Simulation summary

DFT-r2SCAN predicts that As substituting for Si at the (211) twin boundary in C11b MoSi2 (substituting on the most compressed Si site, one solute atom per 0.85 nm²) (remark: not checked against measurements) has a segregation energy from a substitutional site in bulk MoSi2 (negative if bound) of 0.15 eV.